1. orthorhombic PdF2 [Pbca]: r2SCAN shifted to the HSE06 gap theoretical absorption onset relative to the band gap 0.02 eV, direct absorption edge (α = 10 μm⁻¹) 2.81 eV, direct absorption coefficient at 589 nm 0.00 per μm, photovoltaic efficiency limit of a 0.5 μm film from direct optical transitions 8.0 %
2. orthorhombic InSb(P2O7)2 [Pna21]: r2SCAN mean In Bader volume 11.3 Å³, mean Sb Bader volume 8.5 Å³, mean P Bader volume 2.8 Å³, mean O Bader volume 16.1 Å³
3. Ru2Zn2Ge [P4/mbm]: r2SCAN mean Ru Bader volume 17.1 Å³, mean Zn Bader volume 12.7 Å³, mean Ge Bader volume 15.2 Å³
4. monoclinic Tl2ReI2Cl4 [C2/m]: r2SCAN+rVV10 effective mass of electrons along the crystallographic c axis 4.2 m0, conduction-band effective mass along b 5.3 m0, effective mass of electrons normal to the (100) plane 13 m0